First-principles data

* rearranged form of amorphous HfO2 with F, then modified (added HF: 5.0 per nm²), recoil ejection of HF from the surface, one run with HF recoiling as a unit at an initial 1.587 eV along the outward normal, bound to the surface by 1 F–Hf bond, its F starting 2.49 Å below the uppermost atom, 1.19 nm² supercell at 0 K: r²SCAN molecular dynamics (remark: may be off, as the trajectory didn't conserve energy well; a learned potential made the glass) force on the HF group directed back towards the surface at 136.3 fs 0.17 eV/Å, force on the HF group directed back towards the surface at 166.3 fs 0.14 eV/Å